Simulation summary

| compound | space group | case | theory | remark | ⁷⁷Se isotropic hyperfine constant a_iso [MHz] | ⁷⁷Se dipolar hyperfine constant T (A∥ = A_iso + 2T) [MHz] |
|---|---|---|---|---|---|---|
| diamond cubic Si | Fd-3m | Se on Si's site next to a vacancy of Si, charge -1, spin 1/2, about Cs symmetry, nucleus: Se with 3 Si at 2.43 Å, part of the defect, 3.61 Å from the atom with the most spin | HSE06 hybrid DFT | sensitive to the k-mesh; rough, as it's sensitive to the k-mesh; the isotropic part lacks core polarization; in a test radical the isotropic part was over 25% off the all-electron value | -13.0 | -0.48 |